DFT results

Compound; Symmetry; Method; E_f [eV per atom]
LiMgMn2Te4; I-4, #82; DFT (PBE); -0.41
Te6BrCl2; Cm, #8; HSE06+D3; -0.22
V3Ga2B4; P-3m1, #164; DFT (PBE); -0.58
TlNbSe3; Cmc21; DFT (r2SCAN); -0.73
NaBaP; P-62m; r2SCAN+rVV10; -0.99
MgIrZn2; I4/mmm, #139; DFT (r2SCAN); -0.34
CsGeF3; R3m, #160; DFT (PBE); -2.46
calcium ferrate(IV); R-3c, #167; r2SCAN+U; -2.22
La2CdO2Se2; P4_2/nmc, #137; r2SCAN+rVV10; -2.68
ZnBeS2; Cm, #8; DFT (r2SCAN); -1.08
Hf7O8N4; P1, #1; r2SCAN+rVV10; -3.13
MnCoBe2; Fm-3m, #225; DFT (r2SCAN); -0.22
NbCoB2; Pnma, #62; DFT (PBE); -0.64
ZrPdP; P6_3/mmc, #194; DFT (r2SCAN); -1.04
Rb2LiDyBr6; Fm-3m, #225; DFT (PBE); -1.80
Ni4Sn7As6; R-3, #148; DFT (r2SCAN); -0.10